{"formula": "orthorhombic ordered K₀.₂Na₀.₈I", "sg": "Immm, #71", "case": "neutral V_I (site 2 of 3), supercell of 30 atoms", "xc": "r²SCAN", "net spin magnetisation per cell [μB]": 1, "max. atomic spin moment ms [μB]": 0.031}
{"formula": "(110)-oriented tetragonal MoNiCu₂ surface", "sg": "P4mm, #99", "case": "9.1-Å-thick slab", "xc": "r²SCAN", "average distance from each atom to its closest neighbor [Å]": 2.471, "height difference between the highest and lowest nuclei in the film [Å]": 7.240, "minimum atomic pair distance r_min [Å]": 2.429}
{"formula": "Hf3Pd5", "sg": "P4/mmm", "xc": "MACE-MPA-0 (machine-learned potential)", "lowest zone-center optical phonon frequency (negative if imaginary) [1/cm]": 52.64}
{"formula": "trigonal Hf₂TaSnS₈", "sg": "P3m1, #156", "case": "Sb_Hf (site 2 of 2), 1 out of 8", "xc": "optB88-vdW", "electronic density of states near the Fermi level (within about 0.4 eV) [states/eV per atom]": 0.212}
{"formula": "rhombohedral ordered Ca₂NBr₀.₅I₀.₅", "sg": "R3̄m, #166", "case": "Cl_Br, 1 out of 4", "xc": "r2SCAN+D3(BJ)-ATM", "calculated maximum gap around the Fermi energy [eV]": 2.704, "calculated HOMO-LUMO gap [eV]": 2.704}
{"formula": "tetragonal NaAgIn₂Te₄", "sg": "I4̄2m, #121", "xc": "r2SCAN+rVV10", "effective mass of electrons [mₑ]": 0.11}
{"formula": "(110)-oriented orthorhombic SrScCuSSe₂ surface", "sg": "Cmcm, #63", "case": "3.7-Å-thick slab", "xc": "PBEsol", "calculated lowest direct band-gap energy E_dir [eV]": 0.996}
{"formula": "tetragonal Mg₂TaPd₉", "sg": "P4/mmm, #123", "case": "In_Mg, 1 out of 8", "xc": "r2SCAN+SOC", "electronic density of states near the Fermi level (within about 0.4 eV) [states/eV per atom]": 0.621}
{"formula": "tetragonal W₂B", "sg": "I4/mcm, #140", "xc": "HISS", "electronic density of states near the Fermi level (within about 0.4 eV) [states/eV per atom]": 0.375}
{"formula": "K2CdGeO4", "sg": "I-4", "xc": "WC", "calculated maximum gap around the Fermi energy [eV]": 2.376, "calculated HOMO-LUMO gap [eV]": 2.376}
{"formula": "(110)-oriented tetragonal Ga₂PBi surface", "sg": "I4̄2d, #122", "case": "4.2-Å-thick slab", "xc": "r²SCAN", "average distance from each atom to its closest neighbor [Å]": 2.402, "height difference between the highest and lowest nuclei in the film [Å]": 3.210, "minimum atomic pair distance r_min [Å]": 2.295}
{"formula": "tetragonal CaMgInZn₄", "sg": "I4̄m2, #119", "xc": "r²SCAN", "electronic density of states near the Fermi level (within about 0.4 eV) [states/eV per atom]": 0.336, "energy relative to the composition-weighted average of CaMg₂Zn₄ and CaIn₂Zn₄ in their I4/mmm forms [meV atom⁻¹]": -30.07}
{"formula": "monoclinic Sr₂Ag₂Ga", "sg": "C2/c, #15", "xc": "r2SCAN+SOC", "electronic density of states near the Fermi level (within about 0.2 eV) [states/eV per atom]": 0.580}
{"formula": "tetragonal ordered BeZnS₀.₅Te₁.₅", "sg": "P4̄m2, #115", "xc": "B1WC", "calculated maximum gap around the Fermi energy [eV]": 2.223, "calculated HOMO-LUMO gap [eV]": 2.223}
{"formula": "Hf5TiCuTe2", "sg": "Amm2", "xc": "PBEsol", "E_form [eV per atom]": -0.39}
{"formula": "SnGeTe2", "sg": "Cm", "case": "(010) surface, 6.4 Å film", "xc": "r²SCAN", "ionization potential [eV]": 4.93}
{"formula": "rhombohedral ZrTi₂VN₄", "sg": "R3̄m, #166", "xc": "PBEsol", "E_form [eV per atom]": -1.69}
{"formula": "(110)-oriented monoclinic Pd₃Se₄ surface", "sg": "C2/m, #12", "case": "10.9-Å-thick slab", "xc": "HSE06", "calculated band gap Eg [eV]": 0.00}
{"formula": "D022 NbAl3", "sg": "I4/mmm", "case": "Rh substituting for Al (site 2 of 2), 1 in 27", "xc": "PET-OMAD-S (machine-learned potential)", "substitution energy [eV]": -0.42}
{"formula": "triclinic Ta₄AgAu", "sg": "P1, #1", "xc": "EAM (force field)", "remark": "doubtful: it relaxed to a cell whose proportions differ from the given one's by over 8%", "cell volume per atom [Å³ per atom]": 18.3}
{"formula": "Pd6Ge2As", "sg": "P31m", "case": "Al substituting for Ge, 1 in 12", "xc": "r2SCAN+rVV10", "remark": "doubtful", "electronic density of states near the Fermi level (within about 0.4 eV) [states/eV per atom]": 0.238}
{"formula": "NiCu6Zn", "sg": "P4/mmm", "xc": "HSE06", "electronic density of states near the Fermi level (within about 0.4 eV) [states/eV per atom]": 0.243}
{"formula": "CsAuSe3", "sg": "C2/c", "case": "(001) surface, 7.1 Å film", "xc": "PBEsol", "γ_surf [J/m^2]": 0.13}
{"formula": "Ca3AlO", "sg": "Pm-3m", "case": "Zn substituting for Ca, 1 in 24", "xc": "r²SCAN", "electronic density of states near the Fermi level (within about 0.4 eV) [states/eV per atom]": 0.485}
{"formula": "tetragonal AgBO₂", "sg": "I4̄2d, #122", "case": "H_O, 1 out of 16", "xc": "r²SCAN", "substitution energy [eV]": 3.94}
{"formula": "Pt3Ni2Al", "sg": "Cmmm", "case": "(010) surface, 17.4 Å film", "xc": "PBEsol", "γ_surf [J/m^2]": 2.25}
{"formula": "rhombohedral SrS₂O₆", "sg": "R3, #146", "case": "two-dimensional crystal, 3L", "xc": "PBEsol", "remark": "doubtful: the cells may differ in a second way, such as a distortion that only some of them made, so their differences needn't come from the stated change", "calculated band gap Eg [eV]": 5.70}
{"formula": "CsNiC2N2Br", "sg": "I4/mmm", "case": "neutral Ni-on-Br antisite, 28-atom cell, from the pure elements", "xc": "PET-OMat-S (machine-learned potential)", "defect formation energy [eV]": 4.67}
{"formula": "HfZr3N4O2", "sg": "Amm2", "xc": "r²SCAN", "remark": "doubtful", "effective mass of electrons [mₑ]": 0.37}
{"formula": "monoclinic ordered In₀.₅Ga₀.₅S₀.₂₅Se₀.₇₅", "sg": "Pm, #6", "xc": "PBEsol+D3(BJ)", "E_form [eV per atom]": -0.53}
{"formula": "(101̄0)-oriented hexagonal La₃CrAl₃Ge₂ surface", "sg": "P6̄2m, #189", "case": "6.2-Å-thick slab", "xc": "SevenNet-l3i5 (machine-learned potential)", "γ_surf [J/m^2]": 0.80}
{"formula": "MoPd12", "sg": "Im-3", "case": "neutral Mo-on-Pd antisite, 26-atom cell", "xc": "BEEF-vdW", "electronic density of states near the Fermi level (within about 0.4 eV) [states/eV per atom]": 1.013}